r2SCAN+rVV10 predicts that Rb3IrO2 (Pnnm) has a cohesion energy calculated with SO coupling of 3.51 eV per atom. DFT-r2SCAN gives Ca2PtScO6 (P21/c, monoclinic) a cohesion energy calculated with SO coupling of 5.57 eV per atom.